Computed values

Calculations on cubic SrTiO3(100)/tetragonal ZrO2(001) with r2SCAN+rVV10 with HSE06 band edges yield a valence offset (film less substrate) of 1.08 eV and a conduction offset (film less substrate) of -1.27 eV.
With r2SCAN+rVV10 with HSE06 band edges, we obtain for cubic SrTiO3(110)/cubic CdTe(110) a valence offset (film less substrate) of -2.30 eV and a conduction offset (film less substrate) of -0.259 eV.
With r2SCAN+rVV10 with HSE06 band edges, we obtain for cubic SrO(100)/trigonal CaMg2As2(0001) a valence offset (film less substrate) of -3.11 eV and a conduction offset (film less substrate) of -0.174 eV.
With r2SCAN+rVV10 with HSE06 band edges, we obtain for trirutile MgSb2O6(101)/rhombohedral Al2O3(01-12) a valence offset (film less substrate) of 0.324 eV and a conduction offset (film less substrate) of -4.60 eV.
With r2SCAN+rVV10 with HSE06 band edges, we obtain for tetragonal LaOF(001)/tetragonal SrTiN2(001) a valence offset (film less substrate) of -1.60 eV and a conduction offset (film less substrate) of 2.88 eV.
Calculations on R-3m KLuS2(10-14) on R-3m RbLuS2(10-14) with r2SCAN+rVV10 with HSE06 band edges yield a valence offset (film less substrate) of -0.135 eV and a conduction offset (film less substrate) of -0.0855 eV.
With r2SCAN+rVV10 with HSE06 band edges, we obtain for tetragonal ZrO2(101)/zircon-type NbBO4(100) a valence offset (film less substrate) of -0.429 eV and a conduction offset (film less substrate) of 0.960 eV.
Calculations on 4H-CdBr2(0001) [4H polytype]/orthorhombic SrGd2O4(100), lattice match 2 with r2SCAN+rVV10 with HSE06 band edges (remark: 4f levels left out) yield a valence offset (film less substrate) of -2.86 eV and a conduction offset (film less substrate) of -4.06 eV.
With r2SCAN+rVV10 with HSE06 band edges, we obtain for trigonal SnS2(0001)/hexagonal MoSe2(0001), lattice match 2 a valence offset (film less substrate) of -1.73 eV and a conduction offset (film less substrate) of -0.852 eV.
With r2SCAN+rVV10 with HSE06 band edges, we obtain for Pm-3m RbCaF3(100) on Fm-3m KCl(100) a valence offset (film less substrate) of -2.12 eV and a conduction offset (film less substrate) of 0.00155 eV.
With r2SCAN+rVV10 with HSE06 band edges, we obtain for P4/nmm LaOF(101) on P-3m1 Nd2O2Se(0001) (remark: 4f levels left out) a valence offset (film less substrate) of -1.83 eV and a conduction offset (film less substrate) of 1.58 eV.
With r2SCAN+rVV10 with HSE06 band edges, we obtain for cubic NaCl(110)/hexagonal MoTe2(0001) a valence offset (film less substrate) of -2.33 eV and a conduction offset (film less substrate) of 3.14 eV.
Calculations on cubic NaBr(100)/orthorhombic Ag2GeS3(110) with r2SCAN+rVV10 with HSE06 band edges yield a valence offset (film less substrate) of -1.41 eV and a conduction offset (film less substrate) of 2.31 eV.
With r2SCAN+rVV10 with HSE06 band edges, we obtain for orthorhombic CaSO4(100)/tetragonal SnO2(110) a valence offset (film less substrate) of -0.358 eV and a conduction offset (film less substrate) of 5.01 eV.
With r2SCAN+rVV10 with HSE06 band edges, we obtain for hexagonal MoTe2(0001)/orthorhombic Al2TiO5(010) a valence offset (film less substrate) of 3.56 eV and a conduction offset (film less substrate) of 0.0440 eV.
With r2SCAN+rVV10 with HSE06 band edges, we obtain for cubic BaF2(110)/tetragonal Ba2ZrO4(001) a valence offset (film less substrate) of -3.59 eV and a conduction offset (film less substrate) of 0.634 eV.
Calculations on SnSe(100) [Pnma]/orthorhombic BaCu2Se2(001) with r2SCAN+rVV10 with HSE06 band edges yield a valence offset (film less substrate) of -0.697 eV and a conduction offset (film less substrate) of -1.40 eV.
Calculations on trirutile Bi2MgO6(100)/HfO2(001) [Pbca] with r2SCAN+rVV10 with HSE06 band edges yield a valence offset (film less substrate) of -0.0268 eV and a conduction offset (film less substrate) of -4.97 eV.
Calculations on trigonal MgBr2(0001)/tetragonal BiOI(001) with r2SCAN+rVV10 with HSE06 band edges yield a valence offset (film less substrate) of -1.07 eV and a conduction offset (film less substrate) of 2.38 eV.
With r2SCAN+rVV10 with HSE06 band edges, we obtain for Fm-3m MgO(100) on F-43m ZnSe(100), fit 2 a valence offset (film less substrate) of -1.88 eV and a conduction offset (film less substrate) of 2.48 eV.
With r2SCAN+rVV10 with HSE06 band edges, we obtain for trigonal MgBr2(0001)/orthorhombic YCuS2(100), lattice match 2 a valence offset (film less substrate) of -1.69 eV and a conduction offset (film less substrate) of 1.12 eV.
With r2SCAN+rVV10 with HSE06 band edges, we obtain for P63/mmc Zr2N2S(0001) on Pnma SrGd2O4(100) (remark: 4f levels left out) a valence offset (film less substrate) of 1.27 eV and a conduction offset (film less substrate) of -2.38 eV.
With r2SCAN+rVV10 with HSE06 band edges, we obtain for cubic LiCl(100)/rhombohedral NaInS2(10-14) a valence offset (film less substrate) of -2.11 eV and a conduction offset (film less substrate) of 2.98 eV.
With r2SCAN+rVV10 with HSE06 band edges, we obtain for hexagonal CuScO2(10-10)/α-Al4SiC4(10-10) a valence offset (film less substrate) of -1.86 eV and a conduction offset (film less substrate) of -0.140 eV.